Computed values

Y₂HfNb [Pmm2, orthorhombic] by PBE => calculated band-gap energy 0.0 eV
SnGe₃SSe₃ [Pmm2, orthorhombic], under an applied pressure of 4 GPa by PBEsol => volume 21 Å³ per atom
CoPtPdZn [Pmm2, orthorhombic], (100) biaxial strain, ε = +2% by PBEsol => net magnetization 0.6 μB/atom
Na₃MoI₆ [Fm3̄m, cubic], under an applied pressure of 15 GPa by PET-OMat-S (machine-learned potential) => volume 28 Å³ per atom
ordered Hf₀.₂₅Zr₀.₇₅O₂ [P4̄m2, tetragonal] by vdW-DF => lowest zone-centre optic mode frequency (negative when imaginary) -44.35 cm^-1
gamma-titanium monohydride [P4₂/mmc, tetragonal] by PBE => volume 10 Å³ per atom
Nb2CN [Fd-3m] by r²SCAN (remark: doubtful: it includes the strain energy of another functional's geometry) => heat of formation -1.0 eV atom⁻¹
PtNi4 [R-3m], -2% biaxial strain in the (0001) plane by PBE => volume 12 Å³ per atom
SrMgB₈ [Pmn2₁, orthorhombic] by MACE-MPA-0 (machine-learned potential) (remark: without LO-TO splitting) => maximum zone-center phonon frequency (no LO-TO splitting) 933 cm^-1
ordered Ge₀.₅Si₂.₅N₄ [Pm, monoclinic] by HSE06@PBE => calculated band-gap energy 5.4 eV
ordered Ge₁.₅Sn₁.₅N₄ [R3, rhombohedral] by PBEsol (remark: doubtful) => direction-averaged hole mass mh (harmonic mean) 1.833 m₀
CoAg₂Cu₅ [P3m1, trigonal], -1.5% uniaxial strain parallel to [11̄00] by PBE => cell parameter a 2.653 Å, length of lattice vector c 17.42 Å, ρ 9.159 g/cm^3, nearest-neighbor distance averaged over all atoms 2.573 Å, minimum first-shell coordination distance d_min of Co 2.534 Å, largest Co–ligand distance in the first coordination shell 2.785 Å
In₂AlSb₃ [Imm2, orthorhombic] by PET-OMat-S (machine-learned potential) => bulk modulus B0 40 GPa
PdNiSi2 [Pmn21], +1% uniaxial strain along [001] by r²SCAN => calculated band-gap energy 0.0 eV
Hf₃SnO₈ [Amm2, orthorhombic] by PBE => ρ 9.417 g/cm^3, nearest-neighbor distance averaged over all atoms 2.059 Å, cell parameter a 3.587 Å, cell length b 7.246 Å, length of lattice vector c 10.61 Å, average Sn-site bond length (4 nearest neighbors) 2.065 Å
MgAgAs-type TiPtGe, (111) biaxial strain, ε = +0.5% by LDA (remark: doubtful: it includes the strain energy of another functional's geometry) => ΔE vs. the undeformed cell 3.245 meV per atom
CuAc₄HgGe₂ [R3̄m, rhombohedral] by PET-OMat-S (machine-learned potential) => bulk modulus B0 49 GPa
Re2MoO9 [I4/mmm], I4/mmm order with 56% unlike pairs by PBE => ρ 6.253 g/cm^3, nearest-neighbor distance averaged over all atoms 1.874 Å, cell parameter a 5.351 Å, length of lattice vector c 22.72 Å
Hf₂VSnSe₈ [P3̄m1, trigonal], sheared by +1.5% between the [112̄0] and [11̄00] axes by PBE+D3(BJ) => net magnetization 0.1 μB/atom
LaScSb2O6 [R3m] by LDA => heat of formation -2.4 eV atom⁻¹
ThCr₂Si₂ [I4/mmm, tetragonal] by PET-OMat-S (machine-learned potential) => volume 17 Å³ per atom
ScInO₃ [Cm, monoclinic] by LDA => effective mass of electrons 0.38 m₀
t-hafnium oxide, +1% uniaxial strain parallel to [001] by PET-OMAD-S (machine-learned potential) => ΔE vs. the undeformed cell 0.964 meV per atom, longitudinal stress in uniaxial tension (+) or compression (−) 2.714 GPa
2H-AgGaO2 [P63/mmc] by GW (G₀W₀@PBE) => calculated minimum direct band gap 3.432 eV [experiment: AgGaO2 (β, cristobalite structure, Pna21): band gap = 2.18 eV]